Calculated properties

triclinic CsSbH2Br8 (P-1) by r²SCAN+SOC -> spin splitting of the valence band 0.00 meV, valence-band spin-splitting strength αv 0.00 eV Å, conduction-band spin splitting Δc 0.00 meV, spin-splitting coefficient αCB 0.00 eV Å
Ca2NbO3N (Cmc21) by r²SCAN+SOC -> spin splitting of the valence band 2 meV, conduction-band spin splitting Δc 85 meV
triclinic C17H17ClN2O (P-1) by r²SCAN+SOC -> spin splitting of the valence band 0.00 meV, valence-band spin-splitting strength αv 0.00 eV Å, conduction-band spin splitting Δc 0.00 meV, spin-splitting coefficient αCB 0.00 eV Å
orthorhombic CrTlO4 (Pnma) by r²SCAN+SOC -> spin splitting of the valence band 0.00 meV, valence-band spin-splitting strength αv 0.00 eV Å, conduction-band spin splitting Δc 0.00 meV, spin-splitting coefficient αCB 0.00 eV Å